Simulation summary

## La2GaN3 (C2/c)
DFT (r2SCAN) results
phonon thermal conductivity κph in the direction where it is highest, from the Boltzmann equation with r2SCAN at room temperature: 2.81 W/m-K

## Ca2AgNi2V3O12 (I41/acd), temperature: 300
Boltzmann equation in r2SCAN+U results
average frequency-normalised phonon broadening at room temperature at the r2SCAN+U level: 2.4 %
off-diagonal share of the phonon thermal conductivity at room temperature (Hubbard-corrected r2SCAN): 32 %

## Rb2Sn2S3 (I213, cubic)
TASK results
calculated VBM–CBM gap: 2.09 eV

## bismuth(III) carbonate (Bi2(CO3)3) (Cm, monoclinic)
hybrid DFT (HSE06) results
calculated minimum vertical gap between the valence and conduction bands: 4.35 eV

## Hf4Be2GeSiTe2 (Imm2, orthorhombic)
r2SCAN+rVV10 results
formation energy from the elements: -0.78 eV per atom

## CoAl6 (Cmcm)
DFT (r2SCAN) results
ω_max(Γ) without LO-TO splitting: 460 1/cm
lowest optical phonon frequency: 73 1/cm
root mean square phonon frequency ω_rms: 263 1/cm

## beta-NaFeO2-type cadmium germanium nitride
DFT (r2SCAN) results
electronic part of the relative permittivity at the r²SCAN level: 6.10

## RbSn3Sb3 (P3m1, trigonal)
Boltzmann equation in r2SCAN+rVV10 results
remark: without scattering by electrons; metallic, and in good metals electrons carry most of the heat; the lattice part leaves out scattering by electrons, so may be too high
anisotropy factor κ_lat(max)/κ_lat(min) at room temperature from the BTE with the r2SCAN meta-GGA: 2.08
smallest eigenvalue of the κL tensor at room temperature (r2SCAN-BTE): 0.62 W/m-K
direction-averaged lattice contribution to the thermal conductivity at room temperature from Boltzmann transport theory at the r2SCAN level: 1.07 W/m-K

## IrGe (Pnma, orthorhombic)
DFT (r2SCAN) results
increase in Raman shift of the highest-energy Raman-allowed mode under a linear compression of 1%: 9.60 1/cm

## ZnGaAsS (R3m, rhombohedral)
DFT (r2SCAN) results
magnetization M: 0.00 Bohr magnetons per atom

## ZrNb6 (R-3, rhombohedral), (41-50) face
DFT (r2SCAN) results
WF: 4.48 eV

## Pb5As2 (R-3m, rhombohedral)
optB86b-vdW results
cell volume per atom: 28.6 Å³/atom